{"formula": "In-Ga-O in the amorphous phase (In:Ga at. ratio 1:2)", "case": "O atom (bonded to 1 In and 2 Ga; 2.84 Å from the defect) at interstitial H (charge +1; as a hydroxyl; nearest metals Ga at 2.3 Å, In at 2.4 Å, In at 2.6 Å, Ga at 2.7 Å and In at 2.9 Å)", "xc": "r²SCAN", "remark": "such values missed their lab check; a learned potential made the glass", "oxygen-17 quadrupolar coupling C_Q [MHz]": 5.63, "EFG asymmetry parameter η": 0.74}
{"formula": "Ga-Zn-O in the amorphous phase (Ga:Zn at. ratio 1:1)", "case": "O atom (bonded to 2 Ga and 1 Zn; 2.74 Å from the defect) at interstitial H (charge -1; as H on metal; nearest metals Zn at 1.6 Å, Zn at 1.7 Å, Ga at 2.8 Å, Ga at 3.3 Å and Zn at 3.4 Å)", "xc": "HSE06 on r2SCAN geometries", "remark": "such values missed their lab check; a learned potential made the glass; usually not the lowest form at this charge; includes a lasting rearrangement of the glass", "oxygen-17 quadrupolar coupling C_Q [MHz]": 3.81}
{"formula": "amorphous In-Ga-Zn-O (In:Ga:Zn = 10:1:1)", "case": "O atom (bonded to 4 In at 2.03 to 2.50 Å), defect-free, quenched sample 6", "xc": "r²SCAN", "remark": "such values missed their lab check; a learned potential made the glass", "oxygen-17 quadrupolar coupling C_Q [MHz]": -2.89, "EFG asymmetry parameter η": 0.52}
{"formula": "a-InGaZnO4 obtained at a quenching rate of 270 K ps⁻¹", "case": "O atom (bonded to 2 Ga and 1 Zn; 3.71 Å from the defect) at an O vacancy with one H 2.1 Å away (charge -1; as H on metal; the missing O was bonded to 1 Ga and 3 Zn; the metals nearest to the vacant site are Ga at 1.7 Å, Zn at 1.8 Å, Zn at 2.0 Å, Zn at 2.6 Å and Zn at 2.7 Å)", "xc": "LAK on r2SCAN geometries", "remark": "such values missed their lab check; a learned potential made the glass; it may ionize in a larger cell; metals trap two of the electrons, and in HSE06 such forms are almost never as stable as charge +1; includes a lasting rearrangement of the glass", "oxygen-17 quadrupolar coupling C_Q [MHz]": 3.36}